DFT results

With HSE06 with spin–orbit coupling, we obtain for MgHg2Te3 (Cc, #9) a Seebeck coefficient S of the undoped material in its most conductive direction at 600 K of -464 μV/K, a Seebeck coefficient S of the undoped material in its most conductive direction at 900 K of -304 μV/K, an intrinsic Seebeck coefficient along the second most conductive axis at 600 K of -463 μV/K, an intrinsic Seebeck coefficient along the second most conductive axis at 900 K of -301 μV/K, an intrinsic Seebeck coefficient along the least conductive principal axis at 600 K of -463 μV/K and an intrinsic Seebeck coefficient along the least conductive principal axis at 900 K of -304 μV/K.

With r2SCAN+rVV10, we obtain for Bi4Te3Se3 (Cm, #8) (T = 300 K) a phonon frequency below which 50% of the heat is carried of 21 cm⁻¹ and a phonon frequency below which 90% of the heat is carried of 62 cm⁻¹.

Calculations on CsLaS2 (R-3m) with r2SCAN+rVV10 yield a vibrational free energy at 50 K of 25 meV atom⁻¹, a vibrational free energy at 100 K of 19 meV atom⁻¹, a vibrational free energy at 200 K of -5 meV atom⁻¹, a vibrational free energy at 298 K of -41 meV atom⁻¹, a vibrational free energy at 600 K of -194 meV atom⁻¹ and a vibrational free energy at 1000 K of -456 meV atom⁻¹.

Calculations on CaFeTi(PO4)3 (R3c, #161) with r2SCAN+U yield a r.m.s. amplitude of thermal vibration of Ca along the c-axis at T = 298 K of 0.067 Å, a square root of the mean-square displacement (MSD) of Ca along an axis normal to c at 298 K of 0.115 Å, a r.m.s. amplitude of thermal vibration of Fe along the c-axis at T = 298 K of 0.064 Å, a square root of the mean-square displacement (MSD) of Fe along an axis normal to c at 298 K of 0.075 Å, a r.m.s. amplitude of thermal vibration of Ti along the c-axis at T = 298 K of 0.060 Å and a square root of the mean-square displacement (MSD) of Ti along an axis normal to c at 298 K of 0.068 Å.

Measurements on MgSiO3 (Pbcn) find a formation enthalpy of -3086.2 kJ/mol for Mg2Si2O6 (protoenstatite, 298 K). Calculations on protoenstatite (MgSiO3) with r²SCAN yield an enthalpy of formation of -3.06 eV/atom.

With r²SCAN, we obtain for In2Zr3OF12 (R-3m, #166) a maximum polar-mode LO frequency ω_LO of 674 cm⁻¹.

With r2SCAN+rVV10, we obtain for Na2AuBi (Cmcm, #63) a mean vibrational wavenumber of the Na sublattice of 131 cm⁻¹, a mean vibrational wavenumber of the Au sublattice of 64 cm⁻¹ and a mean vibrational wavenumber of the Bi sublattice of 77 cm⁻¹.

With r²SCAN, we obtain for Dy2O3 (Ia-3) a Dy–O nearest-neighbor distance of 2.25 Å.

When LiCl (Fm-3m) is measured, the zone-centre LO phonon is 398 cm⁻¹ (derived from TO frequency and measured dielectric constants, Lyddane-Sachs-Teller relation). Calculations on LiCl (P63mc, #186) with r²SCAN yield a maximum polar-mode LO frequency ω_LO of 445 cm⁻¹.

With r2SCAN+rVV10, we obtain for C7H9N (Fdd2, #43) (remark: has imaginary modes) an ω_max of 3166 cm⁻¹.

With r2SCAN and r2SCAN+rVV10, we obtain for BaSrTe2 (R-3m, #166) a maximum polar-mode LO frequency ω_LO of 157 cm⁻¹.

With HSE06 with spin–orbit coupling, we obtain for MgCuP (Pnma) an undoped conductivity σ divided by scattering time τ at 300 K of 0.00018 ×10¹⁸ per Ω m s, an undoped conductivity σ divided by scattering time τ at 600 K of 0.057 ×10¹⁸ per Ω m s and an undoped conductivity σ divided by scattering time τ at 900 K of 0.49 ×10¹⁸ per Ω m s.